Calculated properties

At the PBEsol level, a slab cut parallel to the (001) plane of Ta₂W (about 10 Å thick, with Nb for the outermost Ta) shows an electronic density of states near the Fermi level (within about 0.2 eV) of 1.139 states/eV per atom.
According to r²SCAN, the orthorhombic SrBiAs(0 0 1) surface [Cmcm] (4.3 Å film) has a surface energy γ of 0.45 J m-2.